Formula; Space group; System; Functional; Remark; Result
TlMnAlF6; P312; Cl substituting for F, 1 in 18; r2SCAN meta-GGA; -; "net spin moment of the cell 15 μB; largest spin moment on one atom 4.425 μB"
delafossite InAgO₂; -; Fe_In defect, 14.3% Fe; MS1; -; "net spin moment of the cell 1.074 μB; largest spin moment on one atom 1.003 μB"
SnCa₂O₄; Pbam, no. 55; Mn_Ca defect, 1 in 8; optB86b-vdW+U; -; "net spin moment of the cell 5.001 μB; largest spin moment on one atom 4.629 μB"
Si₂SSe₃; Cm, no. 8; I_Se defect (site 1 of 3), 1 in 24; rVV10; doubtful: the moment doesn't fit the electron count, so bands are partly filled on this k-mesh; "net spin moment of the cell 0.750 μB; largest spin moment on one atom 0.090 μB"
M'-TaYO₄; -; Gd_Ta defect, 1 in 4; r2SCAN meta-GGA; -; "net spin moment of the cell 5 μB; largest spin moment on one atom 6.701 μB"
Al₂Ga₄N₃P₃; R3, no. 146; neutral V_Ga defect (next to 3 N and 1 P), 24-atom cell; WC; -; "net spin moment of the cell 0.996 μB; largest spin moment on one atom 0.098 μB"
VMo₂Se₅Te; -; Al_Mo defect (next to 4 Se and 2 Te) in a sheet, 1 in 6; r2SCAN meta-GGA; doubtful: the moment doesn't fit the electron count, so bands are partly filled on this k-mesh; "net spin moment of the cell 1.231 μB; largest spin moment on one atom 0.933 μB"
CsNbCl6; R-3m; Ti substituting for Nb, 1 in 4; mBEEF; -; "net spin moment of the cell 1 μB; largest spin moment on one atom 0.118 μB"
Al₄Ga₂As₃Sb₃; P3m1, no. 156; neutral Ga_As defect (next to 1 Al and 3 Ga), 48-atom cell; DFT-LDA; doubtful: the moment doesn't fit the electron count, so bands are partly filled on this k-mesh; "net spin moment of the cell 1.575 μB; largest spin moment on one atom 0.172 μB"
InAg₂MgF₇ weberite; -; Hg_In defect, 1 in 4; WC; -; "net spin moment of the cell 1 μB; largest spin moment on one atom 0.310 μB"
tetragonal TiSrO₃; -; Si_O defect (4-fold site), 1 in 24; DFT (PBEsol); -; "net spin moment of the cell 2 μB; largest spin moment on one atom 0.580 μB"
Cd₆SSe₂Te₃; Pmm2, no. 25; neutral Te_Cd defect (site 1 of 4), 24-atom cell; DFT (PBEsol); doubtful; "net spin moment of the cell 0.222 μB; largest spin moment on one atom 0.059 μB"
Nb₃Ta₄N₇; P6̄m2, no. 187; C_N defect (site 4 of 4), 3.57% C; DFT (PBEsol); doubtful; "net spin moment of the cell 0.163 μB; largest spin moment on one atom 0.008 μB"
AlNaPO₄F; C2/c, no. 15; Ge_P defect, 1 in 4; DFT (PBEsol); -; "net spin moment of the cell 0.997 μB; largest spin moment on one atom 0.218 μB"
KLa2TaO6; R3; Mo substituting for Ta, 1 in 4; optB88-vdW; -; "net spin moment of the cell 1 μB; largest spin moment on one atom 0.638 μB"
Mn₃RuS₆; R3̄, no. 148; Zn_Mn defect (site 1 of 2), 1 in 9; HSE12s; "not the ground state; doubtful: a reported test of magnetic order or of stability may not show what is said of it"; net spin moment of the cell 28 μB
rhombohedral Zn₂GeO₄; -; neutral V_Ge defect, 42-atom cell; DFT (PBEsol); -; "net spin moment of the cell 2 μB; largest spin moment on one atom 0.671 μB"
TlO3Cl; R3m; neutral Cl vacancy, 35-atom cell; r2SCAN meta-GGA; -; net spin moment of the cell 0.999 μB
L12 Pd₃V; -; Rh_V defect, 1 in 8; DFT (PBEsol); doubtful; net spin moment of the cell 7.723 μB
GaAlB2N4; P3m1; Pb substituting for Ga (site 2 of 2), 25% Pb; LAK; doubtful; "net spin moment of the cell 0.445 μB; largest spin moment on one atom 0.135 μB"
V₂CaO₅; P2₁/m, no. 11; Na_Ca defect, 1 in 4; SCAN+rVV10; doubtful; "net spin moment of the cell 0.030 μB; largest spin moment on one atom 0.981 μB"
Y3ScO6; R-3; Mn substituting for Y, 16.7% Mn; r2SCAN meta-GGA; -; "net spin moment of the cell 4 μB; largest spin moment on one atom 3.473 μB"
BaMnAs2O8; C2/m; neutral O vacancy (site 1 of 3), 36-atom cell; r2SCAN meta-GGA; not the ground state; "net spin moment of the cell 9 μB; largest spin moment on one atom 2.785 μB"
GeS₂; P4₂/nmc, no. 137; Co_Ge defect, 1 in 8; DFT (PBEsol); doubtful: the moment doesn't fit the electron count, so bands are partly filled on this k-mesh; "net spin moment of the cell 3.202 μB; largest spin moment on one atom 1.824 μB"